First-principles data

DFT (r2SCAN) predicts that pyrochlore Lu$_2$Ge$_2$O$_7$ (T = 300 K) has a median heat-carrier MFP of 34 nm, a v$_{median}$ of heat-carrying phonons of 3.5 km s⁻¹ and a median lifetime of the phonons responsible for heat conduction of 9.6 ps.
DFT (r2SCAN) gives rhombohedral Mo$_2$AlC in R3m a Δ$_{SC}$ of 0.048 meV, a λ$_L$ of 45 nm, a coherence length ξ of 1700 nm, an electronic specific heat coefficient γ including electron-phonon enhancement of 5.7 mJ/(K² mol of formula units), an electronic density of states N(E$_F$) for both spin directions of 0.44 per eV per atom and a Drude plasma frequency of 5.1 eV.
HSE06 + SOC gives electrons in monoclinic BaO$_2$ in C2/c a Seebeck coefficient (1e+18 cm⁻³ doping, 900 K) of -684 μV K⁻¹, a Seebeck coefficient (1e+19 cm⁻³ doping, 900 K) of -486 μV K⁻¹, a Seebeck coefficient (1e+20 cm⁻³ doping, 900 K) of -292 μV K⁻¹ and a Seebeck coefficient (1e+21 cm⁻³ doping, 900 K) of -131 μV K⁻¹.
DFT (r2SCAN) predicts that orthorhombic TcP$_3$ in Pnma has a fixed-lattice dE_CBM/dT at 300 K of -0.19 meV/K, a zero-point renormalization of the conduction band minimum at fixed lattice parameters of -49 meV and an electron–phonon renormalisation of the conduction band minimum at 300 K with fixed lattice parameters of -83 meV.
PBEsol+U gives CaY2RhO6 in P21/c a ν of the strongest IR band of 501 1/cm, an integrated molar absorption coefficient of the strongest IR band of 1272 km/mol, a total infrared intensity of 8801 km/mol and a highest longitudinal-optic (LO) polar mode frequency of 673 1/cm.
DFT (r2SCAN) gives rhombohedral GdZnPO in R$\bar{3}$m a √⟨u_c²⟩ of O at 298 K of 0.075 Å and a u$_{rms}$ of O perpendicular to c at 298 K of 0.079 Å.
r²SCAN+U gives trigonal Mn$_3$Nb$_6$O$_{11}$ in P$\bar{3}$m1 a 1D u$_{rms}$(Mn) at 0 K of 0.043 Å, a 1D u$_{rms}$(Nb) at 0 K of 0.030 Å and a 1D u$_{rms}$(O) at 0 K of 0.053 Å.
r²SCAN and r²SCAN+rVV10 predicts that tetragonal MgGeSb$_2$ in I$\bar{4}$2d has an optical dielectric constant of 13.0, an ε$_{ionic}$ of 1.40, a refractive index of 3.61, an optical anisotropy Δn of 0.167, a sub-bandgap reflectance of 0.320 and an electronic polarisability of 23.7 Å³ per formula unit.
HSE06 + SOC gives electrons in Mg2GeO4 in Pnma a Seebeck coefficient (1e+18 cm⁻³ doping, 600 K) of -463 μV K⁻¹, a Seebeck coefficient (1e+19 cm⁻³ doping, 600 K) of -269 μV K⁻¹ and a Seebeck coefficient (1e+20 cm⁻³ doping, 600 K) of -105 μV K⁻¹.
DFT (r2SCAN) predicts that α-Ca(BH4)2 in Fddd (remark: has imaginary modes) has a high-frequency edge of the phonon DOS of 2485 1/cm and a highest zone-centre LO frequency of 2483 1/cm.
DFT (r2SCAN) predicts that tetragonal Sr$_2$Bi$_2$Ti$_2$OF$_2$ in I4/mmm has an average on-site force constant of Sr of 92 N/m, an average on-site force constant of Bi of 106 N/m, an average on-site force constant of Ti of 135 N/m, an average on-site force constant of O of 150 N/m and an average on-site force constant of F of 70 N/m.
DFT (r2SCAN) gives tetragonal PrSF in P4/nmm a Pr-projected ⟨ω$_{ph}$⟩ of 127 1/cm, a S-projected ⟨ω$_{ph}$⟩ of 239 1/cm and a F-projected ⟨ω$_{ph}$⟩ of 262 1/cm.
r²SCAN+U and HSE06 gives triclinic Cr$_2$WF$_8$ in P$\bar{1}$ a ν of the strongest IR band of 505 1/cm, an integrated molar absorption coefficient of the strongest IR band of 873 km/mol, a total infrared intensity of 3392 km/mol and a highest longitudinal-optic (LO) polar mode frequency of 640 1/cm.
DFT (r2SCAN) gives full-Heusler Fe2NbAl in Fm-3m (at 600 K) a phonon frequency at which cumulative κ$_{lat}$ reaches 50% of the total of 156 1/cm and a phonon frequency at which cumulative κ$_{lat}$ reaches 90% of the total of 279 1/cm.
DFT (r2SCAN) predicts that tetragonal CeCdAsO in P4/nmm (T = 300 K) has a third-order anharmonic force in classically sampled thermal configurations as a percent of the harmonic force of 18, a percentage of the inverse lifetime of heat-carrying phonons due to four-phonon collisions of 13 and a percentage of κ$_{lat}$ carried by phonon coherences of 7.
PBEsol + SOC gives A15 Mo$_3$Os in Pm$\bar{3}$n a ρ(300 K) of 74.0 uOhm cm.
HSE06 + SOC predicts that electrons in Na3P3O6N3H3·H2O in C2 has a Seebeck coefficient (1e+18 cm⁻³ doping, 600 K) of -500 μV K⁻¹, a Seebeck coefficient (1e+19 cm⁻³ doping, 600 K) of -304 μV K⁻¹ and a Seebeck coefficient (1e+20 cm⁻³ doping, 600 K) of -129 μV K⁻¹.
DFT (r2SCAN) predicts that ZnAl2SeS3 in P1 (at 300 K) has a phonon thermal conductivity of 12 W/(m·K), a κ$_L$ (isotopically pure) of 12 W/(m·K), a lattice thermal conductivity κ$_L$ for 100 nm grains of 4.9 W/(m·K), a phononic thermal diffusivity of 7.0 mm²/s, a constant-volume volumetric heat capacity ρc_v of 1.66 MJ/(m³ K) and a heat-capacity-weighted mean anharmonic linewidth relative to frequency (%) of 0.89.
r²SCAN+rVV10 gives trigonal BiS in P$\bar{3}$m1 a heat of formation of -0.34 eV per atom.
r²SCAN + SOC predicts that holes in C2H18N8O8P2 in P-1 has a Seebeck coefficient (1e+18 cm⁻³ doping, 600 K) of 724 μV K⁻¹, a Seebeck coefficient (1e+19 cm⁻³ doping, 600 K) of 526 μV K⁻¹, a Seebeck coefficient (1e+20 cm⁻³ doping, 600 K) of 327 μV K⁻¹ and a Seebeck coefficient (1e+21 cm⁻³ doping, 600 K) of 130 μV K⁻¹.
r²SCAN + SOC predicts that holes in MgPdF6 in P-31c (remark: The holes are so heavy that they may hop rather than move in bands, which the calculation assumes) has a Seebeck coefficient (1e+18 cm⁻³ doping, 600 K) of 829 μV K⁻¹, a Seebeck coefficient (1e+19 cm⁻³ doping, 600 K) of 631 μV K⁻¹, a Seebeck coefficient (1e+20 cm⁻³ doping, 600 K) of 432 μV K⁻¹ and a Seebeck coefficient (1e+21 cm⁻³ doping, 600 K) of 232 μV K⁻¹.
DFT (r2SCAN) predicts that hexagonal NdAuGe in P6$_3$mc (remark: without LO-TO splitting) has a top zone-centre optical mode of 191 1/cm.
DFT (r2SCAN) gives TbRu₂CP in Cmcm, orthorhombic a highest phonon energy ħω_max of 110 meV.
DFT (r2SCAN) gives monoclinic Bi$_{14}$Mo$_5$O$_{36}$ in C2 a spontaneous polarization of 39.6 μC/cm², an upper limit of the energy barrier to polarisation reversal of 68.3 meV per atom, a polar double-well depth (upper bound) of 68.3 meV per atom, an upper limit of the intrinsic coercive field of 79.6 MV/cm and an energy of the nonpolar reference structure relative to the polar phase of 68.3 meV per atom.